TiSi2 (Cmcm, orthorhombic), interstitial P atom, P_Si plus the kicked-out Si atom, p_PH3 = p_H2 = 1 bar, competing compounds not considered by DFT-r2SCAN (remark: not checked against measurements; the lowest interstitial has a host atom off its site, which may take a high barrier to reach; in the undisturbed crystal it would dissolve less, bind to vacancies more strongly and perhaps move faster) → log10 of the solubility in P atoms per host atom (100 °C) -58.5, log10 of the solubility in P atoms per host atom (400 °C) -32.0, log10 of the solubility in P atoms per host atom (800 °C) -19.5